RPBE//rev-vdW-DF2 gives CH3(ads) on CoAl(110), mixed Al–Co termination (surface cell area 0.91 nm²) (remark: not checked against measurements; a forced packing, past saturation; the program warned about an electronic state) a mean adsorption energy per adsorbate (negative if bound) (12.1 per nm²) of -0.67 eV.
RPBE//rev-vdW-DF2 gives an adlayer of CO on Ru(0001) (1.02 nm² cell) a mean adsorption energy per adsorbate (negative if bound) (1.0 per nm²) of -1.65 eV, a mean adsorption energy per adsorbate (negative if bound) (3.9 per nm²) of -1.62 eV, a mean adsorption energy per adsorbate (negative if bound) (5.9 per nm²) of -1.55 eV, a mean adsorption energy per adsorbate (negative if bound) (7.9 per nm²) of -1.46 eV, a mean adsorption energy per adsorbate (negative if bound) (9.8 per nm²) of -1.32 eV and a mean adsorption energy per adsorbate (negative if bound) (11.8 per nm²) of -1.26 eV.
rev-vdW-DF2 predicts that PF3 overlayer on Rh(211) (surface cell area 1.07 nm²) has a mean adsorption energy per adsorbate (negative if bound) (0.9 per nm²) of -1.85 eV, a mean adsorption energy per adsorbate (negative if bound) (1.9 per nm²) of -1.86 eV, a mean adsorption energy per adsorbate (negative if bound) (2.8 per nm²) of -1.86 eV, a mean adsorption energy per adsorbate (negative if bound) (3.7 per nm²) of -1.84 eV, a mean adsorption energy per adsorbate (negative if bound) (4.7 per nm²) of -1.78 eV and a mean adsorption energy per adsorbate (negative if bound) (5.6 per nm²) of -1.66 eV.
RPBE//rev-vdW-DF2 gives C6H6 overlayer on Mo(110) (surface cell area 1.75 nm²) (remark: not checked against measurements) a mean adsorption energy per adsorbate (negative if bound) (0.6 per nm²) of -1.01 eV, a mean adsorption energy per adsorbate (negative if bound) (1.1 per nm²) of -0.97 eV, a mean adsorption energy per adsorbate (negative if bound) (1.7 per nm²) of -0.89 eV, a mean adsorption energy per adsorbate (negative if bound) (2.3 per nm²) of -0.75 eV and a mean adsorption energy per adsorbate (negative if bound) (2.9 per nm²) of 0.00 eV.
RPBE//rev-vdW-DF2 gives CH3 overlayer on Cu(111) (surface cell area 0.9 nm²) (remark: a forced packing, past saturation) a mean adsorption energy per adsorbate (negative if bound) (12.2 per nm²) of -0.14 eV.
RPBE//rev-vdW-DF2 gives a layer of adsorbed NO on silicon-terminated TiSi2 (111) with the C54 structure (Strukturbericht) (surface cell area 1.36 nm²) (remark: not checked against measurements; the surface itself rearranges; the program warned about an electronic state) a mean adsorption energy per adsorbate (negative if bound) (13.2 per nm²) of -1.12 eV.
optB88-vdW//rev-vdW-DF2 predicts that a COD overlayer on Pt(111) (1.69 nm² cell, cod: 1,5-cyclooctadiene) (remark: not checked against measurements; at best metastable in rev-vdW-DF2; a forced packing, past saturation) has a mean adsorption energy per adsorbate (negative if bound) (4.7 per nm²) of 0.28 eV.
r2SCAN+rVV10//rev-vdW-DF2 predicts that PF3(ads) on CoSi(100), mixed Co–Si termination (surface cell area 1.17 nm²) (remark: not checked against measurements; at best metastable in rev-vdW-DF2; a forced packing, past saturation; the slab's lower magnetic state isn't used) has a mean adsorption energy per adsorbate (negative if bound) (6.0 per nm²) of -1.75 eV.
r2SCAN+rVV10//rev-vdW-DF2 predicts that a layer of C6H6 adsorbed on the silicon-terminated (10-11) face of hexagonal-phase MoSi2 (surface cell area 1.07 nm²) (remark: not checked against measurements; the surface itself rearranges; at best metastable in rev-vdW-DF2; a forced packing, past saturation) has a mean adsorption energy per adsorbate (negative if bound) (3.7 per nm²) of 0.45 eV.
r2SCAN+rVV10//rev-vdW-DF2 gives Si-terminated MnP-type RhSi(011) with an adlayer of NH3 (axes b < a < c) (surface cell area 1.58 nm²) (remark: not checked against measurements; at best metastable in rev-vdW-DF2) a mean adsorption energy per adsorbate (negative if bound) (5.1 per nm²) of -0.77 eV.
optB88-vdW//rev-vdW-DF2 predicts that an adlayer of iPr-dad on Ni-terminated δ-Ni2Si(100) (axes b < a < c) (1.57 nm² cell, iPr-dad: 1,4-diisopropyl-1,4-diazabutadiene) (remark: not checked against measurements; the surface itself rearranges) has a mean adsorption energy per adsorbate (negative if bound) (1.9 per nm²) of -2.25 eV.
RPBE//rev-vdW-DF2 predicts that AlCl overlayer on Ni(111) (surface cell area 0.85 nm²) (remark: not checked against measurements; a forced packing, past saturation) has a mean adsorption energy per adsorbate (negative if bound) (11.8 per nm²) of -1.53 eV.
optB88-vdW//rev-vdW-DF2 predicts that CO overlayer on Ir(111) (surface cell area 1.03 nm²) has a mean adsorption energy per adsorbate (negative if bound) (1.0 per nm²) of -2.13 eV, a mean adsorption energy per adsorbate (negative if bound) (3.9 per nm²) of -2.13 eV, a mean adsorption energy per adsorbate (negative if bound) (5.8 per nm²) of -2.07 eV, a mean adsorption energy per adsorbate (negative if bound) (7.8 per nm²) of -2.00 eV, a mean adsorption energy per adsorbate (negative if bound) (9.7 per nm²) of -1.90 eV and a mean adsorption energy per adsorbate (negative if bound) (11.6 per nm²) of -1.76 eV.
RPBE//rev-vdW-DF2 gives CH3(ads) on CoSi2(110), mixed Co–Si termination (surface cell area 1.21 nm²) (remark: not checked against measurements; the surface itself rearranges; at best metastable in rev-vdW-DF2; a forced packing, past saturation) a mean adsorption energy per adsorbate (negative if bound) (14.0 per nm²) of -0.42 eV.
rev-vdW-DF2 predicts that CH3(ads) on HfN(100), mixed Hf–N termination (surface cell area 1.03 nm²) (remark: not checked against measurements; the surface itself rearranges; a forced packing, past saturation; the program warned about an electronic state) has a mean adsorption energy per adsorbate (negative if bound) (12.7 per nm²) of -1.36 eV.
RPBE//rev-vdW-DF2 gives an adsorbed layer of NO on Al-terminated Al3Ti(110) (surface cell area 1.4 nm²) (remark: not checked against measurements) a mean adsorption energy per adsorbate (negative if bound) (0.7 per nm²) of -2.03 eV.
rev-vdW-DF2 predicts that an adsorption layer of NH3 on the (210) facet of TiSi (silicon termination, cell edges b < c < a) (surface cell area 0.97 nm²) (remark: not checked against measurements) has a mean adsorption energy per adsorbate (negative if bound) (7.2 per nm²) of -0.61 eV and a mean adsorption energy per adsorbate (negative if bound) (8.2 per nm²) of -0.53 eV.
rev-vdW-DF2 predicts that an adlayer of chd on Ru/Si-terminated CsCl-type RuSi(110) (1.7 nm² cell, chd: 1,3-cyclohexadiene) (remark: not checked against measurements) has a mean adsorption energy per adsorbate (negative if bound) (0.6 per nm²) of -1.52 eV, a mean adsorption energy per adsorbate (negative if bound) (1.2 per nm²) of -1.47 eV, a mean adsorption energy per adsorbate (negative if bound) (1.8 per nm²) of -1.32 eV and a mean adsorption energy per adsorbate (negative if bound) (2.4 per nm²) of -1.19 eV.
optB88-vdW//rev-vdW-DF2 predicts that an adsorbed layer of NH3 on Al-terminated Al3Ta(110) (surface cell area 1.4 nm²) (remark: not checked against measurements) has a mean adsorption energy per adsorbate (negative if bound) (0.7 per nm²) of -0.86 eV, a mean adsorption energy per adsorbate (negative if bound) (2.9 per nm²) of -0.72 eV, a mean adsorption energy per adsorbate (negative if bound) (4.3 per nm²) of -0.65 eV and a mean adsorption energy per adsorbate (negative if bound) (5.7 per nm²) of -0.55 eV.
RPBE//rev-vdW-DF2 gives an adlayer of CO on Ni/Si-terminated NiSi(010) (axes b < a < c) (1.16 nm² cell) (remark: not checked against measurements) a mean adsorption energy per adsorbate (negative if bound) (0.9 per nm²) of -0.86 eV, a mean adsorption energy per adsorbate (negative if bound) (3.5 per nm²) of -0.79 eV, a mean adsorption energy per adsorbate (negative if bound) (5.2 per nm²) of -0.77 eV, a mean adsorption energy per adsorbate (negative if bound) (6.9 per nm²) of -0.72 eV, a mean adsorption energy per adsorbate (negative if bound) (8.7 per nm²) of -0.71 eV and a mean adsorption energy per adsorbate (negative if bound) (10.4 per nm²) of -0.53 eV.
optB88-vdW//rev-vdW-DF2 gives an adlayer of NO on Sc/Si-terminated ScSi(010) (axes c < a < b) (1.16 nm² cell) (remark: not checked against measurements; the surface itself rearranges; the program warned about an electronic state) a mean adsorption energy per adsorbate (negative if bound) (3.4 per nm²) of -3.52 eV.
RPBE//rev-vdW-DF2 gives an adsorbed layer of NO on Si-terminated NiSi2(111) (surface cell area 1.15 nm²) (remark: not checked against measurements; the surface itself rearranges; lies above a mixture of thinner and denser layers in rev-vdW-DF2) a mean adsorption energy per adsorbate (negative if bound) (3.5 per nm²) of -0.98 eV and a mean adsorption energy per adsorbate (negative if bound) (5.2 per nm²) of -1.16 eV.
optB88-vdW//rev-vdW-DF2 gives an adlayer of CH3 on Si-terminated tetragonal WSi2(112) (1.24 nm² cell) (remark: not checked against measurements; the surface itself rearranges) a mean adsorption energy per adsorbate (negative if bound) (6.4 per nm²) of -2.47 eV, a mean adsorption energy per adsorbate (negative if bound) (8.0 per nm²) of -2.27 eV and a mean adsorption energy per adsorbate (negative if bound) (9.6 per nm²) of -2.10 eV.
r2SCAN+rVV10//rev-vdW-DF2 predicts that an adlayer of CH3 on Si-terminated HfSi(210) (axes b < c < a) (1.07 nm² cell) (remark: not checked against measurements) has a mean adsorption energy per adsorbate (negative if bound) (0.9 per nm²) of -1.85 eV, a mean adsorption energy per adsorbate (negative if bound) (1.9 per nm²) of -1.78 eV, a mean adsorption energy per adsorbate (negative if bound) (3.7 per nm²) of -1.81 eV, a mean adsorption energy per adsorbate (negative if bound) (5.6 per nm²) of -1.82 eV, a mean adsorption energy per adsorbate (negative if bound) (7.5 per nm²) of -1.76 eV and a mean adsorption energy per adsorbate (negative if bound) (9.4 per nm²) of -1.61 eV.
RPBE//rev-vdW-DF2 predicts that an adlayer of N(CH3)3 on Al-terminated D023-ZrAl3(110) (1.47 nm² cell) (remark: not checked against measurements) has a mean adsorption energy per adsorbate (negative if bound) (0.7 per nm²) of -0.39 eV, a mean adsorption energy per adsorbate (negative if bound) (1.4 per nm²) of -0.32 eV, a mean adsorption energy per adsorbate (negative if bound) (2.0 per nm²) of -0.15 eV and a mean adsorption energy per adsorbate (negative if bound) (2.7 per nm²) of -0.05 eV.
r2SCAN+rVV10//rev-vdW-DF2 predicts that an adsorbed layer of CH3 on Al-terminated RuAl(100) (surface cell area 1.07 nm²) (remark: not checked against measurements) has a mean adsorption energy per adsorbate (negative if bound) (9.3 per nm²) of -1.78 eV, a mean adsorption energy per adsorbate (negative if bound) (10.2 per nm²) of -1.62 eV and a mean adsorption energy per adsorbate (negative if bound) (11.2 per nm²) of -1.46 eV.
RPBE//rev-vdW-DF2 gives a layer of NO adsorbed on the (001) face of beta-Mo2N terminated by both molybdenum and nitrogen (surface cell area 1.08 nm²) (remark: not checked against measurements; the surface itself rearranges) a mean adsorption energy per adsorbate (negative if bound) (13.9 per nm²) of -1.60 eV, a mean adsorption energy per adsorbate (negative if bound) (14.8 per nm²) of -1.42 eV and a mean adsorption energy per adsorbate (negative if bound) (16.7 per nm²) of -1.14 eV.
RPBE//rev-vdW-DF2 gives CH3(ads) on RhAl(110), mixed Al–Rh termination (surface cell area 1.01 nm²) (remark: not checked against measurements; a forced packing, past saturation) a mean adsorption energy per adsorbate (negative if bound) (11.9 per nm²) of -0.56 eV.
rev-vdW-DF2 gives NH3(ads) on TiN(100), mixed N–Ti termination (surface cell area 1.07 nm²) (remark: not checked against measurements) a mean adsorption energy per adsorbate (negative if bound) (0.9 per nm²) of -0.86 eV, a mean adsorption energy per adsorbate (negative if bound) (3.7 per nm²) of -0.80 eV, a mean adsorption energy per adsorbate (negative if bound) (5.6 per nm²) of -0.77 eV, a mean adsorption energy per adsorbate (negative if bound) (7.5 per nm²) of -0.68 eV and a mean adsorption energy per adsorbate (negative if bound) (11.2 per nm²) of -0.48 eV.
rev-vdW-DF2 predicts that an adlayer of vtms on Al-terminated θ-CuAl2(001) (1.46 nm² cell, vtms: vinyltrimethylsilane, SiC5H12) (remark: not checked against measurements; a forced packing, past saturation) has a mean adsorption energy per adsorbate (negative if bound) (4.8 per nm²) of 0.57 eV.